Computed values

r2SCAN meta-GGA gives Al2Ga2N3P (Pm, No. 6) an average distance between Al and its 2 nearest neighbours of 1.902 angstrom and an average distance between Ga and its 2 nearest neighbours of 2.014 angstrom.